Formula & Space group & Case & Theory & Remark & Result \\
\hline
a free-standing (001) film of 6 cation layers cut from polar orthorhombic (Pca21) ZrO2 & - & polar axis c, at -3% biaxial strain, bare, faces named by its polarization as cut & r²SCAN+rVV10 & not checked against measurements; the film left that phase as it relaxed, and what it became depends on the search & mean cation–O bond length for 2-coordinate O on the negatively polarized surface 2.02 angstrom; mean Bader charge on O atoms coordinated to 2 cations on the negatively poled surface -1.26 e; mean cation–O bond length for 4-coordinate O on the negatively polarized surface 2.24 angstrom; mean Bader charge on O atoms coordinated to 4 cations on the negatively poled surface -1.33 e \\
Si46N32C26H28 model of a-SiCN:H at 21 at% H & - & one CH4 molecule, one cell's permeation bottleneck, inside a 11 Si/5 C/6 N ring, center 1.82 Å from the nearest original glass atom position, tightest contact 1.73 Å from H to H & rev-vdW-DF2 on r²SCAN+rVV10 geometries & not checked against measurements; the glass is a bond-switching model; for the intact gas, which may also react with the glass; counted from a lower form of the glass & diffusion activation energy ED (maximum along the most favourable pathway through the glass, measured from the most stable site) 1.39 eV \\
gaseous As(vinyl)2⁺ & - & singlet, cation of: divinylarsenic & ωB97X-D3(BJ) & - & Hirshfeld charge on As 0.55 e; Hirshfeld charge on each vinyl ligand 0.23 e \\
Cu2O(100) slab with 5.6 bridge-bonded OH per nm² (native Cu oxide model) & - & bis(2,4-dimethylpentadienyl)ruthenium adsorbed, simulation cell cross-section 1.43 nm² & r²SCAN+rVV10 & - & minimum interatomic distance between H of the adsorbed molecule and Cu of the substrate surface 2.56 angstrom; adsorbate net charge from Bader analysis 0.01 e \\
Si-terminated ZrSi2(021) surface with an adsorbed NO layer (lattice constants c < a < b) & - & cell cross-section 0.92 nm^2 & optB88-vdW//rev-vdW-DF2 & not checked against measurements; the surface itself rearranges; at best metastable in rev-vdW-DF2; lies above a mixture of thinner and denser layers in rev-vdW-DF2 & mean adsorption energy (per adsorbate, negative for favorable adsorption) at a surface density of 4.4 nm⁻² -2.58 eV; mean adsorption energy (per adsorbate, negative for favorable adsorption) at a surface density of 6.6 nm⁻² -2.48 eV \\
reaction MoBr2(CO)3(g) → MoBr2(CO)2(g) + CO(g) & - & - & B2GP-PLYP-D3(BJ)//ωB97X-D3(BJ) & not checked against measurements; a ground state's spin is unsure & BDE(0 K) 1.19 eV \\
gas-phase dissociation InMe(NEtMe) → In(NEtMe) + CH3 & - & - & r²SCAN-D4//ωB97X-D3(BJ) & not checked against measurements & BDE(0 K) 0.74 eV \\
4H-SiC & - & F_C, 4H, C(h) site, q = +1, F off-center, no phonon–carrier scattering, defect density 1e20 cm⁻³, orientational average & HSE06 (partly with r²SCAN force constants) + T-matrix and Boltzmann transport & the same calculation in r2SCAN missed its lab check on dopants that give free carriers; the defect's scattering is probably a little low; from a small supercell, whose images affect the defect strongly & reduction in lattice thermal conductivity at room temperature 64 %; additional thermal resistivity at room temperature 3.8 m K/kW \\
Al(CH3)Cl adsorbed on W(110) & - & - & optB88-vdW//rev-vdW-DF2 & the same calculation in rev-vdW-DF2 missed its lab check; a bond is so stretched that an adsorbate may be little more than its pieces; some starts fell apart, so it may be short-lived & E_f (vs. Al(s), CH4(g), HCl(g), H2(g)) -2.51 eV \\
RuCl(CO)* dissociation to RuCl* and CO* on the Al-terminated RuAl(100) surface at a precoverage of 5.6 I nm⁻² & - & cell cross-section 1.07 nm^2 & RPBE//rev-vdW-DF2 & the barrier may be too high, as the path starts above the reactants' lowest state; the saddle has no imaginary mode on a rigid slab; the surface itself rearranges & activation energy (Ea) relative to the adsorbed reactant state 1.74 eV; ΔΔE_TS (covered − clean, each vs. gas phase) 1.72 eV \\
α-cristobalite SiO2(101) with 4.9 single silanols per nm² & - & N atom (in C4H12N2Si; bonded to 2 C and Si; N-C 1.45 Å, N-Si 1.69 Å) of the adsorbed product of the step O-SiH(NMe2)2* + H → O-SiH(NMe2)(NMeCH2)* + H2 (earlier: SiH(NMe2)3 binds at O-H and loses NMe2 as HNMe2), coverage 0.61 per nm² & r²SCAN ΔSCF on r²SCAN+rVV10 geometries & its lab check passed, but had no case like this; the product may have lower forms & EB(N 1s) (adsorbate-free surface E_vac = 0, calibrated to one experimental line) 404.12 eV \\
amorphous mixed oxide of indium, gallium and zinc in the atomic proportions 2:1:2 & - & In atom (bonded to 6 O; 3.71 Å from the defect) at an O vacancy holding one H (charge +1; as H on metal; the missing O was bonded to 2 In and 2 Zn; nearest metals In at 2.1 Å, In at 2.3 Å, Zn at 2.5 Å, Zn at 3.1 Å and In at 3.7 Å) & LAK on r²SCAN geometries & such values missed their lab check, which had only other elements; a learned potential made the glass & indium-115 quadrupolar coupling C_Q -350 MHz \\
(10-10) face of AlN whose topmost Al atoms each carry one NH2 and whose topmost N atoms each carry one H & - & gain peak (mostly the bend of NH bonded to Al and Si) in the infrared difference spectrum (after less before, reacting groups only, field normal to the surface, 20 cm-1 line width) of the step N-H* + SiMe3(NMe2) → N-SiMe3* + HNMe2, supercell cross-section 0.9 nm² & r²SCAN+rVV10 & not checked against measurements; the product may have lower forms & increase in infrared intensity per cell (equivalent single line of the same height) 48 km/mol \\
twofold-coordinated N with a dangling bond (bonded to two Si) near the Si3N4/Si(001) interface & - & 0.0 Å into the Si from interface 2, total charge +1, reaction: among the atoms of N-H + H in a bond of the channel, a step that breaks Si-H and Si-H and forms Si-Si and N-H & HSE & one path at one site in one model; a more direct path may be much lower; this method missed its lab check & E(TS) w.r.t. isolated neutral DB + gas-phase H2 + hole at E_VBM(Si) -1.59 eV \\
binding of neutral C5H8O2 to [Hf(OH)4(H2O)2] in water yielding [Hf(C5H7O2)(OH)3(H2O)] and 2 H2O & - & ligand, in any protonation state: acetylacetonate & r²SCAN-D4/SMD//B3LYP-D4 with no outer waters & not checked against measurements, and ωB97M-V/SMD's mean absolute error on binding constants is 8.1 log units & log Keq at 25 °C 10.0 \\
(100) face of germanium in the 2×1 reconstruction, with each dimer passivated by one OH and one H and OH confined to one side of the row & - & etch step (*Ge)2(*GeH)Ge(OH) + HCl(g) → (*Ge)2(*GeH)GeCl + H2O(g) (HCl replacing OH), at the Ge that starts bonded to O at 1.80, Ge at 2.44, Ge at 2.45 and Ge at 2.52 Å, whose 1.80 Å bond breaks, 1.28 nm² cell & transition-state theory on HSE06-D3(BJ)//r²SCAN+rVV10 with a CCSD(T) cluster correction & r2SCAN+rVV10 missed its lab check on barriers; a higher saddle may lie on the way; the saddle covers only a later part of the step & log10 of the rate of passage through the TS in s⁻¹ per free site from the gas-phase reactant at 1 Torr and 250 °C 4.3; log10 of the rate of passage through the TS in s⁻¹ per free site from the gas-phase reactant at 1 Torr and 600 °C 3.5; log10(k/s⁻¹) for barrier crossing from the start of the reaction path at 25 °C 10.2; log10(k/s⁻¹) for barrier crossing from the start of the reaction path at 250 °C 11.3; log10(k/s⁻¹) for barrier crossing from the start of the reaction path at 600 °C 12.0 \\
uncovered (111) face of CoSi2 with a terminal silicon–cobalt–silicon trilayer & - & Si atom (in H7NSi3; bonded to 2 H and N, and to Co of the surface; one of 2 alike) of reacted trisilylamine (split into H7NSi3 (on Co and Si), H (on Co) and H (on Co and Si)), surface concentration Γ = 0.91 nm⁻² & PBEsol ΔSCF on r²SCAN+rVV10 geometries & not checked against measurements; other products may be lower & chemical shift of the silicon 2p3/2 binding energy relative to silicon bound to 3 H and N in SiH3(NSi2H6) vapour, after adding the work function that the surface has before adsorption -1.52 eV \\
gaseous Al(allyl)2 & - & name: bis(allyl)aluminium & ωB97M-V without VV10//ωB97X-D3(BJ) & not checked against measurements & isotropic static electronic polarizability 17.3 Å³ \\
the gas-phase dissociative ionization e⁻ + SiFCl3 → SiFCl2 + Cl⁺ + 2 e⁻ & - & - & r²SCAN-D4//ωB97X-D3(BJ) & not checked against measurements & thermochemical threshold at 0 K 17.70 eV \\
amorphous InGaZnO4 (a-InGaZnO4) & - & O atom (neighbours Ga at 1.87 Å (which has 4 O), Zn at 1.93 Å (4 O), In at 2.08 Å (5 O); 2.76 Å from the defect) at an O vacancy (charge +2; the missing O was bonded to 2 In and 1 Zn; nearest metals Zn at 2.0 Å, In at 2.1 Å, In at 2.3 Å, Zn at 2.7 Å and Zn at 3.1 Å) & LAK with a full core hole on r²SCAN geometries & such values missed their lab check; a learned potential made the glass & O K-edge NEXAFS onset shift referenced to the same atom without the defect -0.18 eV; shift in the center of gravity of the O K-edge absorption relative to the same atom without the defect -0.13 eV \\
Pca2₁ ZrO2 with Sc on 6.25% and V on 6.25% of the cation sites & - & unstressed, disorder represented by a single Zr28Sc2V2O64 quasirandom cell & r²SCAN+rVV10 & - & mass density ρ 5.777 g/cm3; effective IR-active phonon frequency 269 cm-1 \\
amorphous HfO2 with 6.7 OH/nm² & - & reaction Hf(NEtMe)4 → HfC12H32N4(H)* (in which the surface's O-H bond parts, with what it took from the surface in brackets; Hf(NEtMe)4 = tetrakis(ethylmethylamido)hafnium) at a full inhibitor layer of aniline (bound by aniline + OH* → C6H6N* + H2O; 4.2 per nm²), simulation cell cross-section 1.19 nm² & ωB97M-V//r²SCAN+rVV10 & not checked against measurements; a surface atom is drawn up, over an unknown barrier; an unconfirmed saddle; crowded by its periodic images; one patch of a glass that a learned potential made & Ea from the adsorbed state 2.18 eV \\
clean C54-TiSi2(001) & - & reaction [C4H7O]* + Hf(NMe2)4 → NMe2* + [C4H7O]Hf(NMe2)3* (Hf(NMe2)4 = tetrakis(dimethylamido)hafnium) at a full inhibitor layer of butanal (bound by butanal → C4H7O* + H*; 3.8 per nm²), less one molecule per cell,, simulation cell cross-section 1.57 nm² & r²SCAN+rVV10 & an unconfirmed saddle; the slab has a lower form & reacting Hf···O separation at the transition state 2.33 angstrom; reacting Hf···N separation at the transition state 2.25 angstrom; reacting N···Si separation at the transition state 2.71 angstrom \\
Sc2Ru12P7 & P-6 & at the r2SCAN equilibrium geometry & LAK & - & ρλ along the a axis at constant λ 51.2 ×10⁻¹⁶ Ω m²; c-axis ρ₀λ figure of merit in the constant-mean-free-path approximation 14.3 ×10⁻¹⁶ Ω m²; ρλ product (constant mean free path, from the direction-averaged conductivity) 27.6 ×10⁻¹⁶ Ω m² \\